DFT results

La₂Ag₃AuSi₄ (space group C222) (at 4.5 GPa) was studied in HSE06 hybrid DFT, where its N(E) within ~0.2 eV of EF equals 0.192 states/eV per atom. HfMoWC₂ (space group R3m) (on the lattice of HfTiWC2) was studied in N12, where its N(E) within ~0.2 eV of EF equals 0.680 states/eV per atom. SnGeIn2S5 (space group R3m) was studied in rVV10, where its N(E) within ~0.2 eV of EF equals 0.215 states/eV per atom, its modulus of rigidity (Hill average) equals 17.07 GPa, its Young's modulus (Voigt–Reuss–Hill average) equals 44.84 GPa, its C11 equals 83.88 GPa, its C12 equals 41.57 GPa and its C13 equals 25.01 GPa. Within r2SCAN+SOC, NbZrAg (space group I4mm) (on the lattice of HfZrAg) is found to have a N(E) within ~0.2 eV of EF of 1.452 states/eV per atom and an average Fermi velocity of 2.445 10⁵ m/s. Hf₃ZrO (space group Pm3̄m) was studied in TPSS, where its N(E) within ~0.2 eV of EF equals 0.689 states/eV per atom. Within r2SCAN meta-GGA, HfIrAuSn (space group I4̄m2) is found to have a N(E) within ~0.2 eV of EF of 0.331 states/eV per atom and an average Fermi velocity of 3.092 10⁵ m/s. Ca₂CuSi (space group Amm2) (on the lattice of Ca2IrSi) was studied in LAK, where its N(E) within ~0.2 eV of EF equals 0.627 states/eV per atom and its average Fermi velocity equals 3.624 10⁵ m/s. Ca₂CuAl₃ (space group R3̄m) was studied in r2SCAN meta-GGA, where its N(E) within ~0.2 eV of EF equals 0.451 states/eV per atom, its Drude plasma energy ħω_p averaged over directions equals 4.930 eV, its basal-plane Drude plasma energy ħω_p equals 5.118 eV, its intraband plasma frequency ωp (E ∥ c) equals 4.532 eV, its ⟨ρλ⟩ (orientational average) equals 14.34 10⁻¹⁶ Ω m² and its product of resistivity and electron mean free path in the ab plane equals 13.60 10⁻¹⁶ Ω m². Within vdW-DF-cx, Ta₂Mo₃C₂N₃ (space group P6̄m2) is found to have a N(E) within ~0.2 eV of EF of 0.289 states/eV per atom. Within DFT-LDA, ZrCoNiZn (space group F4̄3m) (+0.5% uniaxial strain along [111]) is found to have a N(E) within ~0.2 eV of EF of 0.809 states/eV per atom, an average Fermi velocity of 3.210 10⁵ m/s, an E(ε) − E(0) of 0.184 meV per atom and a longitudinal stress in uniaxial tension (+) or compression (−) of 0.933 GPa. La₂Pd₂GeAs (space group P6̄m2) (at 4 GPa) was studied in BEEF-vdW, where its N(E) within ~0.2 eV of EF equals 0.622 states/eV per atom. VPd2 (space group Immm) (-2.4% uniaxial strain along [001]) was studied in HSE06 hybrid DFT, where its N(E) within ~0.2 eV of EF equals 0.621 states/eV per atom, its average Fermi velocity equals 5.433 10⁵ m/s, its E(ε) − E(0) equals 4.168 meV per atom and its longitudinal stress in uniaxial tension (+) or compression (−) equals -4.260 GPa. CuSn₂ (space group Pnnm) (on the lattice of AuSn2) was studied in WC, where its N(E) within ~0.2 eV of EF equals 0.492 states/eV per atom. Within MS-B86bl, La2PdZnAs2O2 (space group P-4m2) (+1.6% uniaxial strain along [100], other dimensions held) is found to have a N(E) within ~0.2 eV of EF of 0.447 states/eV per atom. RhPd (space group P3̄m1) was studied in DFT (PBEsol), where its N(E) within ~0.2 eV of EF equals 1.882 states/eV per atom, its average Fermi velocity equals 2.693 10⁵ m/s, its Drude plasma energy ħω_p averaged over directions equals 6.352 eV, its basal-plane Drude plasma energy ħω_p equals 6.407 eV, its intraband plasma frequency ωp (E ∥ c) equals 6.242 eV and its ⟨ρλ⟩ (orientational average) equals 5.126 10⁻¹⁶ Ω m². In3BN2P2 (space group P-4m2) (+1.5% biaxial strain in the (001) plane) was studied in TM, where its N(E) within ~0.2 eV of EF equals 0.104 states/eV per atom, its E(ε) − E(0) equals 3.081 meV per atom and its average of the two in-plane principal stresses (tension taken as positive) equals 2.126 GPa. Within DFT (PBEsol), TaMo₃C₂N₂ (space group P3m1) is found to have a N(E) within ~0.2 eV of EF of 0.305 states/eV per atom, a modulus of rigidity (Hill average) of 238.0 GPa, a Young's modulus (Voigt–Reuss–Hill average) of 585.1 GPa, a C11 of 592.7 GPa, a C12 of 217.0 GPa and a C13 of 205.5 GPa. TiAg₂In (space group P4mm) was studied in SCAN, where its N(E) within ~0.2 eV of EF equals 0.649 states/eV per atom and its average Fermi velocity equals 3.894 10⁵ m/s. Within HSE06 hybrid DFT, ZrMoZn₄ (space group F4̄3m) (+1% biaxial strain in the (111) plane) is found to have a N(E) within ~0.2 eV of EF of 0.343 states/eV per atom, an E(ε) − E(0) of 2.591 meV per atom and an average of the two in-plane principal stresses (tension taken as positive) of 2.675 GPa. Within BEEF-vdW, Ta₂Mo₃IrAl₂ (space group P4mm) is found to have a N(E) within ~0.2 eV of EF of 0.781 states/eV per atom. Within optB88-vdW, CaMgLa2 (space group Fm-3m) is found to have a N(E) within ~0.2 eV of EF of 0.952 states/eV per atom and an average Fermi velocity of 3.594 10⁵ m/s. Within TASK, Zr₂Mo (space group C2/m) is found to have a N(E) within ~0.2 eV of EF of 1.224 states/eV per atom and an average Fermi velocity of 3.538 10⁵ m/s. Mn3Te4 (space group R-3m) was studied in rVV10 (remark: doubtful), where its N(E) within ~0.2 eV of EF equals 0.563 states/eV per atom and its spin polarisation near the Fermi level equals 5.32 %. TaNiSi (space group F-43m) (at 10 GPa) was studied in HSE06 hybrid DFT, where its N(E) within ~0.2 eV of EF equals 0.499 states/eV per atom and its average Fermi velocity equals 5.217 10⁵ m/s.